cubic SrMn7O12, -2% isotropic strain within the (001) plane; r²SCAN; density 5.551 g/cm³; mean distance to the nearest neighbour 1.961 Å; shortest distance from Sr to its first shell of neighbours 2.620 Å; longest distance from Sr to its first shell of neighbours 2.695 Å; strain normal to the (001) plane 1.991 %
hexagonal Hf5Ge3 (No. 193), -1% isotropic strain within the (0001) plane; PET-OMat-S (machine-learned potential); volume 18.9 Å³ per atom
H8Co3P2O12 (P21/c); HSE06; volume 8.8 Å³ per atom
rhombohedral In4Al3P4As3 (No. 160), at a pressure of 0.5 GPa; r²SCAN; theoretical smallest direct gap 1.284 eV
cubic Co8Fe4AlSi3 (No. 221); r²SCAN; net magnetic moment 1.44 μB per atom
tetragonal Rh2CoNiAl4 (No. 99); HSE06; theoretical band gap 0.00 eV
scheelite-type CaWO4; HSE06@PBE; theoretical smallest direct gap 5.907 eV
tetragonal Ba2CuH6 (No. 139); SevenNet-0 (machine-learned potential); volume 13.8 Å³ per atom
tetragonal Ti4MoRh3 (No. 123); LDA; density of states within about 0.2 eV of the Fermi level 0.878 states/eV per atom
triclinic C10H14O4Pt (No. 2); HSE06+D3 (remark: doubtful); hole mass (harmonic mean over directions) 2.259 m_e
tetragonal Nb5WMn4 (No. 123); PBEsol; formation energy -0.10 eV per atom
trigonal Cd2Zn4S5Te (No. 143), -4.5% biaxial strain parallel to (0001), zero out-of-plane strain; r²SCAN; hole mass (harmonic mean over directions) 0.423 m_e; energy relative to the unstrained cell 50.08 meV/atom; mean in-plane stress, positive in tension -8.325 GPa
L10-ordered FeAu; EAM (force field); elastic constant C44 66.20 GPa; Poisson's ratio (Hill average) 0.367; longitudinal speed of sound in a polycrystal 3.856 km/s; transverse speed of sound in a polycrystal 1.770 km/s; elastic Debye temperature 245.3 K
tetragonal LiO2Br (No. 138); rev-vdW-DF2; lowest optical phonon at the zone centre (negative if imaginary) 72.78 cm⁻¹
orthorhombic CsBaI3 (No. 63); HSE06; volume 53.9 Å³ per atom
Ag8Ni (I4/mmm); PBEsol+SOC; density of states within about 0.2 eV of the Fermi level 0.338 states/eV per atom